Calculated properties

Formula	Space group	Functional	Remark	Result	lab value
HfZrTiSiO8	I-4m2	MACE-MPA-0 (machine-learned potential)	-	C44 51.32 GPa; maximum zone-centre phonon frequency ω_max of the modelled cell 907.5 cm-1; excess enthalpy over a mechanical mixture of I-4m2 Zr2TiSiO8 and I-4m2 Hf2TiSiO8 -3.091 meV/atom; Poisson's ratio (Hill) 0.343; aggregate compressional wave velocity VP 7.291 km/s; isotropic aggregate VS 3.568 km/s	-
Zr5Al2C3	R-3m	PET-OMAD-S (machine-learned potential)	-	C44 83.64 GPa; Poisson's ratio (Hill) 0.226	-
PtCu4	R-3m	MEAM (force field)	-	C44 43.09 GPa; Poisson's ratio (Hill) 0.360; aggregate compressional wave velocity VP 4.492 km/s; isotropic aggregate VS 2.103 km/s; Debye temperature from elastic constants 301.7 K	-
ferroelectric LN	R3c	DFT-PBE	-	C44 46.79 GPa; Poisson's ratio (Hill) 0.272; aggregate compressional wave velocity VP 6.291 km/s; isotropic aggregate VS 3.522 km/s; Debye temperature from elastic constants 526.8 K	C44 = 60.2 GPa, Poisson's ratio = 0.25, longitudinal speed of sound = 6.617 km/s (trigonal, single crystal, 293 K, Hill average of single-crystal constants, adiabatic, resonance), transverse speed of sound = 3.777 km/s (trigonal, single crystal, 293 K, Hill average of single-crystal constants, adiabatic, resonance), Debye temperature = 572.2 K (298 K, from elastic constants, Hill average from single-crystal elastic constants, ultrasonic pulse)
TiMoCoAu	P4mm	SevenNet-l3i5 (machine-learned potential)	-	C44 64.46 GPa; Poisson's ratio (Hill) 0.399; aggregate compressional wave velocity VP 4.354 km/s; isotropic aggregate VS 1.787 km/s; Debye temperature from elastic constants 243.8 K	-
Fe2Co3Ni3	P4mm	EAM (force field)	-	C44 107.6 GPa	-
MgZnGe2O6	R3	rigid-ion Morse (force field)	-	C44 59.90 GPa; Poisson's ratio (Hill) 0.295; aggregate compressional wave velocity VP 7.431 km/s; isotropic aggregate VS 4.003 km/s; Debye temperature from elastic constants 621.2 K	-
Sr3GaN3	P6_3/m	DFT-PBE	-	C44 37.03 GPa; Poisson's ratio (Hill) 0.243; aggregate compressional wave velocity VP 4.926 km/s; isotropic aggregate VS 2.869 km/s; Debye temperature from elastic constants 352.0 K	-
YPbPS	P4/mmm	PET-OMAD-S (machine-learned potential)	-	C44 19.96 GPa	-
Cd5S3Te2	I-4m2	Stillinger-Weber (force field)	-	C44 33.43 GPa	-
Al6GaBAs8	P3m1	DFT-PBEsol	-	C44 32.53 GPa; maximum zone-centre phonon frequency ω_max of the modelled cell 603.8 cm-1	-
ScBi2FeO6	R3	CHGNet 0.3.0 (machine-learned potential)	not the ground state	C44 38.46 GPa; Poisson's ratio (Hill) 0.304; aggregate compressional wave velocity VP 4.240 km/s; isotropic aggregate VS 2.251 km/s; Debye temperature from elastic constants 314.9 K	-